With B3PW91, we obtain for SiGe3 in P-6m2 a theoretical direct gap Eg,dir of 1.373 eV.